Formula	Space group	Case	Functional	Lowest ω_opt(Γ) (< 0 if imaginary) [cm⁻¹]
Al6PAs2Sb3	P3m1	+1.5% biaxial strain in the (0001) plane	PET-OMat-S (machine-learned potential)	36.92
BC2Hf2Zr	P3m1, No. 156	-	PET-OMAD-S (machine-learned potential)	118.6